compound & method & result \\
\hline
cubic SrTiO3(110)/rhombohedral CaPtF6(01-12) interface & r²SCAN+rVV10 with HSE06 band edges & valence-band offset (SrTiO3 minus CaPtF6) 1.66 eV; conduction-band offset (SrTiO3 minus CaPtF6) 0.347 eV \\
hexagonal AlN(11-20)/orthorhombic Si2N2O(110) interface & r²SCAN+rVV10 with HSE06 band edges & valence-band offset (AlN minus Si2N2O) 0.710 eV; conduction-band offset (AlN minus Si2N2O) -0.296 eV \\
rhombohedral Ca2Pt3O8(0001)/SiC(111)B [F-43m] interface & r²SCAN+rVV10 with HSE06 band edges & valence-band offset (Ca2Pt3O8 minus SiC) -2.07 eV; conduction-band offset (Ca2Pt3O8 minus SiC) -1.34 eV \\
matlockite-type PbBrF(001)/rock-salt MgO(100) interface & r²SCAN+rVV10 with HSE06 band edges & valence-band offset (PbBrF minus MgO) -1.29 eV; conduction-band offset (PbBrF minus MgO) -4.72 eV \\
monoclinic HfS3(001)/cubic Li3Sb(110) interface & r²SCAN+rVV10 with HSE06 band edges & valence-band offset (HfS3 minus Li3Sb) -1.86 eV; conduction-band offset (HfS3 minus Li3Sb) -0.946 eV \\
cubic SrF2(111)/rhombohedral Sb2Te3(0001) interface & r²SCAN+rVV10 with HSE06 band edges & valence-band offset (SrF2 minus Sb2Te3) -4.35 eV; conduction-band offset (SrF2 minus Sb2Te3) 4.51 eV \\
zinc-blende ZnTe(111)A/antifluorite Li2O(111) interface, coincidence cell 2 & r²SCAN+rVV10 with HSE06 band edges & valence-band offset (ZnTe minus Li2O) 2.13 eV; conduction-band offset (ZnTe minus Li2O) -2.50 eV \\
Pnnm PtO2(100) on F-43m AlAs(110) & r²SCAN+rVV10 with HSE06 band edges & valence-band offset (PtO2 minus AlAs) 0.0724 eV; conduction-band offset (PtO2 minus AlAs) 0.206 eV \\
tetragonal BaTiO3(100)/cubic PbTe(100) interface & r²SCAN+rVV10 with HSE06 band edges & valence-band offset (BaTiO3 minus PbTe) -2.67 eV; conduction-band offset (BaTiO3 minus PbTe) 0.228 eV \\
I41/amd ScVO4(100) on P42/mnm SnO2(110) & r²SCAN+rVV10 with HSE06 band edges & valence-band offset (ScVO4 minus SnO2) -0.151 eV; conduction-band offset (ScVO4 minus SnO2) 1.14 eV \\
C2/c BiO2(100) on Cmcm Ta3N5(110) & r²SCAN+rVV10 with HSE06 band edges & valence-band offset (BiO2 minus Ta3N5) -1.56 eV; conduction-band offset (BiO2 minus Ta3N5) -1.48 eV \\
Fdd2 Ag2O3(110) on R-3m CdCN2(01-12), fit 2 & r²SCAN+rVV10 with HSE06 band edges & valence-band offset (Ag2O3 minus CdCN2) -0.240 eV; conduction-band offset (Ag2O3 minus CdCN2) -2.14 eV \\
orthorhombic PdSe2(001)/cubic CaS(100) interface & r²SCAN+rVV10 with HSE06 band edges & valence-band offset (PdSe2 minus CaS) 0.626 eV \\
hexagonal BaNiO3(10-10)/hexagonal WSe2(0001) interface & r²SCAN+rVV10 with HSE06 band edges & valence-band offset (BaNiO3 minus WSe2) -0.699 eV; conduction-band offset (BaNiO3 minus WSe2) 1.08 eV \\
rhombohedral CsICl2(01-12)/rhombohedral Ba3Nb2O8(01-12) interface, coincidence cell 3 & r²SCAN+rVV10 with HSE06 band edges & valence-band offset (CsICl2 minus Ba3Nb2O8) 0.515 eV; conduction-band offset (CsICl2 minus Ba3Nb2O8) -2.47 eV \\
perovskite LaRhO3(001)/palmierite-type Ba3V2O8(01-12) interface & r²SCAN+rVV10 with HSE06 band edges & valence-band offset (LaRhO3 minus Ba3V2O8) 2.24 eV; conduction-band offset (LaRhO3 minus Ba3V2O8) -0.956 eV \\